compound	case	functional	remark	result
pristine (100) surface of TiN	inhibitor layer of octylphosphonic acid (bound by OctPO3H2 → PC8H18O3* + ½ H2), 1.78 nm² periodic slab model	optB88-vdW//r2SCAN+rVV10	r2SCAN+rVV10 missed its lab check on layers' densities and losses; its electronic state is in doubt; the layer may not be full	saturation coverage (until sites run out or further molecules gain over 2.0 eV less than the first) 5.0 molecules per nm²
bare ruthenium(0001)	reaction HfCl4 → HfCl3* + Cl* at a full inhibitor layer of 1-octanethiol (bound by OctSH → C8H17S* + ½ H2; 5.7 per nm²), less one molecule per cell,, 1.57 nm² periodic slab model	r2SCAN+rVV10	the reference layer relaxed to a lower form	Bader charge of the reacting Hf atom at the transition state 2.06 e; Bader charge of the reacting Cl atom at the transition state -0.55 e
aminated (001) surface of monoclinic HfO2 with bridging NH2 and OH densities of 3.8 and 3.8 nm⁻², respectively	bis(ethylcyclopentadienyl)ruthenium adsorbed, 1.06 nm² periodic slab model	transition-state theory on HSE06-D3(BJ)//r2SCAN+rVV10	not checked against measurements; crowded by its periodic images; the slab has a lower form	Arrhenius activation energy of molecular desorption (250 °C) 1.09 eV; log10 of the rate constant of molecular desorption in s⁻¹ (150 °C) 4.8; log10 of the rate constant of molecular desorption in s⁻¹ (250 °C) 7.4; log10 of the rate constant of molecular desorption in s⁻¹ (350 °C) 9.0; log10 of the rate constant of molecular desorption in s⁻¹ (450 °C) 10.2
amorphous SiO2 with 4.1 OH per nm²	reaction O-H* + MoO2Cl2 → O-MoO2Cl* + HCl at a full inhibitor layer of (dimethylamino)dimethyl(3,3,3-trifluoropropyl)silane (bound by SiMe2(C2H4CF3)(NMe2) + H* → SiC5H10F3* + C2H7N; 2.1 per nm²), 1.45 nm² cell, gas at 10 Pa	transition-state theory on optB88-vdW//r2SCAN+rVV10	not checked against measurements; an unconfirmed saddle; one patch of a glass that a learned potential made; the slab has a lower form; with estimated vibrations	log10 of the net rate per site in s⁻¹, ignoring competing reactions (250 °C) -3.2; log10 of the net rate per site in s⁻¹, ignoring competing reactions (400 °C) -2.7; log10 of the net rate per site in s⁻¹, ignoring competing reactions (550 °C) -2.3
bare Cu(111)	reaction Si(OH)(OtBu)3 → C12H27O4Si* + H* (by O-H scission; Si(OH)(OtBu)3 = tris(tert-butoxy)(hydroxy)silane), 1.48 nm² cell	rev-vdW-DF2//r2SCAN+rVV10	not checked against measurements	reaction energy (from the separated reactants to the adsorbed products, with the surface annealed) -1.18 eV
bare tungsten(110)	reaction [C4H9S]* + MoCp2H2 → H* + [C4H9S]MoH(C5H5)2 (MoCp2H2 = bis(cyclopentadienyl)dihydridomolybdenum) at a full inhibitor layer of butanethiol (bound by BuSH → C4H9S* + ½ H2; 6.1 per nm²), less one molecule per cell,, 10 Pa gas pressure, 1.48 nm² cell	transition-state theory on rev-vdW-DF2//r2SCAN+rVV10	not checked against measurements; from a constrained structure, not a true saddle; the reference layer relaxed to a lower form; the top may be a constrained point on the way into the layer; with estimated vibrations	log10 of the rate constant of the reaction from the adsorbed state in s⁻¹ (250 °C) -18.8